Calculated properties

Calculations on a nanosheet of InS (indium(II) sulfide) with revPBE yield an ionisation energy of 6.3 eV.